First-principles data

HSE gives Mo2RhAl [P4/mmm, No. 123] a lowest optical-branch frequency at the BZ center (negative for an imaginary mode) of 130.0 cm-1. SOGGA gives Cd5ZnS2Te4 [P3m1, No. 156] a lowest optical-branch frequency at the BZ center (negative for an imaginary mode) of 17.31 cm-1. PET-MAD-S 1.6 (machine-learned potential) predicts that Zn3N2 [Fmmm, No. 69] has a lowest optical-branch frequency at the BZ center (negative for an imaginary mode) of 113.4 cm-1. PET-OMat-S (machine-learned potential) predicts that MnPt4Ni3 [I4/mmm, No. 139] has a lowest optical-branch frequency at the BZ center (negative for an imaginary mode) of 76.30 cm-1. PET-MAD-S 1.6+D3(BJ) (machine-learned potential) gives HgMg3S3Te [P3m1, No. 156] a lowest optical-branch frequency at the BZ center (negative for an imaginary mode) of 30.17 cm-1. LDA predicts that Al4P3As [R3m, No. 160] has a lowest optical-branch frequency at the BZ center (negative for an imaginary mode) of 70.13 cm-1. GGA-PBEsol gives GdLu5N6 [C2/m, No. 12] a lowest optical-branch frequency at the BZ center (negative for an imaginary mode) of 104.9 cm-1. PET-OMat-S (machine-learned potential) gives V2Cr4C3N3 [P3m1, No. 156] a lowest optical-branch frequency at the BZ center (negative for an imaginary mode) of 119.6 cm-1. GGA-PBEsol gives Zr3NbIn2C2 [P3m1, No. 156] a lowest optical-branch frequency at the BZ center (negative for an imaginary mode) of 64.84 cm-1. r²SCAN predicts that Cs2NbVS4 [P-6m2, No. 187] has a lowest optical-branch frequency at the BZ center (negative for an imaginary mode) of 45.27 cm-1. Stillinger-Weber (force field) gives Cd2Hg2S3Se [Pm, No. 6] a lowest optical-branch frequency at the BZ center (negative for an imaginary mode) of 59.16 cm-1. AM05 predicts that MgSn2Bi2 [R-3m, No. 166] has a lowest optical-branch frequency at the BZ center (negative for an imaginary mode) of 52.18 cm-1.